We ran LAK on r2SCAN geometries on an In atom (bonded to 5 O; 3.63 Å from the defect) at an O vacancy (charge +2; the missing O was bonded to 1 In and 2 Ga; nearest metals In at 2.1 Å, Ga at 2.6 Å, Ga at 2.7 Å, Zn at 3.2 Å and In at 3.3 Å) in amorphous mixed oxide of indium, gallium and zinc in the atomic proportions 2:1:1 (remark: such values missed their lab check, which had only other elements; a learned potential made the glass) and found that its ¹¹⁵In nuclear quadrupole coupling constant (C_Q) is 242 MHz.
We ran PBE0-D3(BJ) on gaseous BCl2(iPr-amd) (iPr-amd: N,N'-diisopropylacetamidinato) and found that its electric dipole moment is 6.06 D, its HOMO level is -6.66 eV, its calculated E_LUMO − E_HOMO is 6.10 eV, its ZPVE is 662.2 kJ/mol, its S°_298 is 536 J/(mol K) and its harmonic vibrational frequency of the most intense IR band is 1596 cm-1.
When YNiGa2 (space group Cmcm) (r2SCAN cell and atomic positions, with b > c > a) is calculated with r2SCAN + Boltzmann transport with a constant mean free path (remark: this method missed its lab check; so anisotropic that a polycrystal's value can lie far from the mean), the low-field Hall coefficient R0 for H ∥ a at T = 295 K is 0.191 ×10⁻¹⁰ m³/C, the ordinary Hall coefficient R0 at 295 K in a weak field parallel to b (negative for electron-like carriers) is 4.50 ×10⁻¹⁰ m³/C, the ordinary part of the weak-field Hall coefficient at 295 K for H//c (RH < 0 if electron-like) is 2.65 ×10⁻¹⁰ m³/C and the orientation-averaged normal Hall coefficient at 295 K (low field, negative for n-type conduction) is 2.44 ×10⁻¹⁰ m³/C.
We ran transition-state theory on rev-vdW-DF2//r2SCAN+rVV10 on the reaction HfCl4 → HfCl3* + Cl* at a full inhibitor layer of butylphosphonic acid (bound by BuPO3H2 → PC4H10O3* + ½ H2; 5.6 per nm²) on clean TiN(100) (10 Pa gas pressure, 1.78 nm² cell) (remark: not checked against measurements; from a constrained structure, not a true saddle; its electronic state is in doubt; the final products' energy is unknown; with estimated vibrations) and found that its log10 of the net rate per site in s⁻¹ at 150 °C, ignoring competing reactions is -92.0, its log10 of the net rate per site in s⁻¹ at 250 °C, ignoring competing reactions is -74.6 and its log10 of the net rate per site in s⁻¹ at 350 °C, ignoring competing reactions is -62.8.